{"formula": "Bi2Te3", "case": "two-dimensional structure", "xc": "RPBE", "electron affinity [eV]": 4.36}
{"formula": "ordered GaSe0.5S0.5", "case": "two-dimensional structure, +3% biaxial strain in its plane", "xc": "HSE06@PBE", "electron affinity [eV]": 4.15}